SOGGA run on tetragonal Co4Fe3Ni (P-4m2) finished: electronic DOS in a window of about ±0.4 eV centered on the Fermi energy = 1.076 states/eV per atom, spin polarisation in the vicinity of the Fermi level = -41.41 %, largest atomic spin magnetic moment = 2.541 μ_B
r2SCAN run on mitrofanovite Pt3Te4, Re-for-Pt substitution (next to 3 Pt and 3 Te), 1/12 substitution finished: electronic DOS in a window of about ±0.4 eV centered on the Fermi energy = 0.343 states/eV per atom
PBEsol run on hexagonal TiNb2N3 (P-6m2), neutral vacant Nb site (site 3 of 3), 48 atoms/cell finished: electronic DOS in a window of about ±0.4 eV centered on the Fermi energy = 0.363 states/eV per atom
HSE06 run on Ti6MoFe (I4/mmm), Ta substituting for Mo, 1 in 4 finished: electronic DOS in a window of about ±0.4 eV centered on the Fermi energy = 0.948 states/eV per atom